monoclinic Au2In2SnBi [Cm, no. 8]
functional: DFT-PBEsol
bulk modulus B: 63 GPa

monoclinic LaScNiS3 [P21/m, no. 11]
functional: PET-OMat-S (machine-learned potential)
bulk modulus B: 80 GPa